DFT results

formula & space group & system & theory & N(E) within ~0.2 eV of E$_{F}$ [states/eV per atom] \\
\hline
Y$_{3}$Cu$_{2}$In$_{3}$(10$\bar{1}$0) surface & P$\bar{6}$2m & slab thickness = 12.9 Å & DFT-r2SCAN & 0.772 \\